Calculated properties

According to DFT-r2SCAN, CuMgIn4S8 in R3m has a stiffness matrix element C11 of 118 GPa, a stiffness matrix element C12 of 62.5 GPa, a stiffness matrix element C13 of 51.7 GPa, a stiffness matrix element C33 of 109 GPa, a stiffness matrix element C44 of 21.0 GPa and a stiffness matrix element C14 of 8.7 GPa.